Task: estimate the r2SCAN result for the (11-20) HgAsP surface (space group P3m1, No. 156) (10.5 Å thick film).
Answer: work function 4.8 eV